DFT results

* Ag3SbSe4 in Pmn21, #31: HSE calculated least direct gap 0.87 eV, calculated band gap with spin-orbit coupling 0.84 eV